Calculated properties

Task: estimate the PBE+D3 result for the (101) surface of CdIn2Se4 in I-42m (10.4 Å film) (remark: doubtful: it includes the strain energy of another functional's geometry).
Answer: surface energy per unit area 0.60 J/m2

Q: What does PBEsol give for a (010) slab of PbSn3O8 (lead tin oxide) in No. 65 (film 3.4 angstroms in thickness)?
A: The surface energy per unit area is 1.35 J/m2.

Task: estimate the PBE result for a (010) slab of Hf3WO8 (hafnium tungsten oxide) in No. 65 (film 6.9 angstroms in thickness).
Answer: surface energy per unit area 0.73 J/m2

Task: estimate the r²SCAN result for a (111) slab of MoCo3 intermetallic in No. 221 (film 8.2 angstroms in thickness) (remark: doubtful: it includes the strain energy of another functional's geometry).
Answer: surface energy per unit area 2.53 J/m2

Q: What does LDA give for a (11-20) slab of HfTiN2 (hafnium titanium nitride) in No. 187 (film 4.5 angstroms in thickness)?
A: The surface energy per unit area is 3.14 J/m2.

Task: estimate the PET-OMat-S (machine-learned potential) result for the (001) surface of fcc La in Fm-3m (10.3 Å film).
Answer: surface energy per unit area 0.60 J/m2

Q: What does LDA give for a (10-10) slab of PbSnS2 (lead tin sulfide) in No. 166 (film 5.9 angstroms in thickness) (remark: doubtful: it includes the strain energy of another functional's geometry)?
A: The surface energy per unit area is 0.52 J/m2.

Task: estimate the PBEsol result for a (111) slab of fluorite CeO2 (film 6.2 angstroms in thickness).
Answer: surface energy per unit area 0.80 J/m2
As measured, CeO2 (Fm-3m) has a mean surface energy of 1.16 J/m² (surface enthalpy, anhydrous surface, averaged over facets, calorimetry on nanoparticles).

Task: estimate the PBEsol result for a (10-10) slab of MgYAg intermetallic in No. 189 (film 6.5 angstroms in thickness).
Answer: surface energy per unit area 1.24 J/m2

Task: estimate the PBE result for a (11-20) slab of ZrWN2 (zirconium tungsten nitride) in No. 187 (film 7.3 angstroms in thickness) (remark: doubtful: it includes the strain energy of another functional's geometry).
Answer: surface energy per unit area 0.94 J/m2

Q: What does LDA (VWN) give for a (001) slab of NaCl-type RbBr (film 10.2 angstroms in thickness) (remark: doubtful: it includes the strain energy of another functional's geometry)?
A: The surface energy per unit area is 0.15 J/m2.

Q: What does WC give for a (11-20) slab of Zn2SeTe in No. 156 (film 4.1 angstroms in thickness) (remark: doubtful: it includes the strain energy of another functional's geometry)?
A: The surface energy per unit area is 0.26 J/m2.

Task: estimate the LDA result for a (110) slab of CsCl-type MgSc (film 5.0 angstroms in thickness).
Answer: surface energy per unit area 1.05 J/m2

Task: estimate the PBE result for a (010) slab of YNbO4 (yttrium niobium oxide) in No. 44 (film 9.9 angstroms in thickness).
Answer: surface energy per unit area 0.72 J/m2

Task: estimate the WC result for a (110) slab of cubic GaSb (film 8.6 angstroms in thickness) (remark: doubtful: it includes the strain energy of another functional's geometry).
Answer: surface energy per unit area 0.55 J/m2

Task: estimate the PBE+D3(BJ) result for the (001) surface of tetragonal LaC2 in I4/mmm (16.3 Å film) (remark: doubtful: it includes the strain energy of another functional's geometry).
Answer: surface energy per unit area 1.07 J/m2

Task: estimate the WC result for a (11-20) slab of theta-TaN in No. 187 (film 4.4 angstroms in thickness) (remark: doubtful: it includes the strain energy of another functional's geometry).
Answer: surface energy per unit area 3.74 J/m2

Task: estimate the r²SCAN result for a (001) slab of MoCr2Ge6 (molybdenum chromium germanide) in No. 21 (film 20.0 angstroms in thickness) (remark: doubtful: it includes the strain energy of another functional's geometry).
Answer: surface energy per unit area 1.27 J/m2

Task: estimate the PBEsol result for the (100) surface of KAlF4 in I-4m2 (7.3 Å film).
Answer: surface energy per unit area 0.17 J/m2

Q: What does PET-MAD-S 1.6 (machine-learned potential) give for a (001) slab of HfGeO4 in No. 13 (film 4.9 angstroms in thickness)?
A: The surface energy per unit area is 1.25 J/m2.

Q: What does PBEsol give for a (11-20) slab of CoPdNi intermetallic in No. 156 (film 5.2 angstroms in thickness)?
A: The surface energy per unit area is 2.17 J/m2.

Task: estimate the PBE+D4 result for a (111) slab of antifluorite Rb2S in No. 225 (film 18.1 angstroms in thickness) (remark: doubtful: it includes the strain energy of another functional's geometry).
Answer: surface energy per unit area 0.16 J/m2

Q: What does PET-OMat-S (machine-learned potential) give for a (0001) slab of Mn3Sn intermetallic in No. 194 (film 8.6 angstroms in thickness)?
A: The surface energy per unit area is 1.29 J/m2.

Q: What does PBE give for the (001) surface of baddeleyite-type TiO2 in P21/c (7.5 Å film)?
A: The surface energy per unit area is 0.50 J/m2.
In experiments on TiO2 (rutile, P42/mnm), the mean surface energy is 2.2 J/m² (anhydrous surface).